orthorhombic In₂O₃ in Pbcn, Mg dopant on an In site (Mg_In), in the growth regime where the defect forms most readily / r2SCAN with HSE06 band edges / defect formation energy at mid-gap 1.69 eV
rhombohedral InGeTe₃(0001) surface in R-3, outermost layer 3 Te, subsurface Ge, from the bulk band edges / DFT-HSE06 / ionization potential 5.64 eV
BaMgMnF7 in P21/c, (12-1) surface, ending in 4 F over F / r2SCAN+U / m_loc of the uppermost Mn sites 3.18 μB
cubic Tb₃Cu₃Sb₄ in I-43d, Te dopant on a Sb site (Te_Sb) / DFT-HSE06 (remark: further charges may be stable; 4f levels left out) / (+/0) defect level above the top of the valence band 0.58 eV / (+/0) defect level below the bottom of the conduction band 0.00 eV
orthorhombic SrTiO₃ in Imma, Nb dopant on a Ti site (Nb_Ti) / r2SCAN with HSE06 band edges (remark: By its imaginary polar vibration the perfect crystal would distort at 0 K, and these numbers are for the undistorted form) / (+/0) defect level above the top of the valence band 3.38 eV / (+/0) defect level below the bottom of the conduction band 0.00 eV
orthorhombic TlCuThSe₃ in Cmcm, Cu-on-Tl antisite defect (Cu_Tl) / r2SCAN+rVV10 with HSE06 band edges / (0/2-) defect level above the top of the valence band 2.12 eV / (0/2-) defect level below the bottom of the conduction band 0.14 eV
cubic NaSbF₆(111) surface in Fm-3m, outermost layer a half-occupied layer of Na, subsurface 3 F, from the bulk band edges / DFT-r2SCAN / electron affinity (EA) 4.31 eV
double perovskite Ba₂YTaO₆ in Fm-3m, self-localized hole / DFT-r2SCAN (remark: The perfect crystal gains by a distortion that a defect or a carrier set off in another calculation, so it is probably unstable at 0 K, and these numbers are for the undistorted form) / EST 0.47 eV / level energy relative to the VBM (E − E_VBM) 1.82 eV / distortion energy E_dist 1.35 eV